Calculated properties

Q: What does DFT (r2SCAN) give for CuK3Si2Sn2 (space group Pmmn) (carriers: holes, per-atom: 0.05)?
A: The r2SCAN Tc for p-type doping of 0.05 holes per atom is 0.0 K, the anisotropic Tc at a doping of 0.05 holes per atom (r2SCAN) is 0.0 K, the e-ph coupling parameter for 0.05 doped holes per atom using the r²SCAN functional is 0.29 and the ω_log (r2SCAN, 0.05 holes/atom) is 11.9 meV.

Q: What does DFT (r2SCAN) give for TeSe2 (space group P-3) (carriers: holes, per-atom: 0.05)?
A: The r2SCAN Tc for p-type doping of 0.05 holes per atom is 1.2 K, the anisotropic Tc at a doping of 0.05 holes per atom (r2SCAN) is 1.5 K, the e-ph coupling parameter for 0.05 doped holes per atom using the r²SCAN functional is 0.53 and the ω_log (r2SCAN, 0.05 holes/atom) is 8.0 meV.